Computed values

When the reaction BH3(g) → BH2* + H* (dissociative adsorption) at the two atoms of one dimer (bare Ge and bare Ge) on bare Ge(001)-(2×1) surface, biaxial strain −1.5% (2.48 nm² supercell) is calculated with r2SCAN+rVV10, the d(B–Ge) at the TS (bond formed) is 2.02 Å, the d(H–Ge) at the TS (bond formed) is 1.58 Å, the d(B–H) at the TS (bond cleaved) is 1.92 Å and the ν_i(TS), lower bound is 365 cm-1.

When the reaction B2H6(g) → BH3* + BH3(g) (dissociative adsorption) at the two atoms of one dimer (bare Ge and bare Ge) on otherwise H-passivated Si(001)-2×1 surface (2.36 nm² supercell) is calculated with r2SCAN+rVV10 (remark: the saddle covers only part of the step), the d(B–Ge) at the TS (bond formed) is 2.53 Å, the transition-state interatomic distance of the B–B bond broken in the reaction is 1.88 Å, the R(B-H) in the transition-state geometry, shorter of the two bonds broken is 1.34 Å, the R(B-H) in the transition-state geometry, longer of the two bonds broken is 1.77 Å and the ν_i(TS), lower bound is 338 cm-1.